First-principles data

PdCoSi2 (space group #11), +0.75% strain applied along the [100] axis by PBE -> electronic density of states near the Fermi level (within about 0.2 eV) 0.322 states/eV per atom, energy difference ΔE with respect to the unstrained lattice 0.326 meV/atom, longitudinal stress in uniaxial tension (+) or compression (−) 1.142 GPa
tetragonal NbRu, pressurized to 20 GPa by PBE (remark: doubtful: the average over energy may be far from the value at the Fermi level itself, and can even change the other way) -> electronic density of states near the Fermi level (within about 0.2 eV) 1.080 states/eV per atom
Mn2SeTe (space group #187) by rev-vdW-DF2 (remark: doubtful) -> electronic density of states near the Fermi level (within about 0.2 eV) 0.124 states/eV per atom
RuPt (space group #187), biaxially strained by +3% in the (11-20) plane by optB88-vdW -> electronic density of states near the Fermi level (within about 0.2 eV) 1.613 states/eV per atom, Fermi velocity averaged over the Fermi surface 3.285 10⁵ m/s, energy difference ΔE with respect to the unstrained lattice 34.91 meV/atom, average in-plane stress (σxx + σyy)/2 (tensile > 0) 12.08 GPa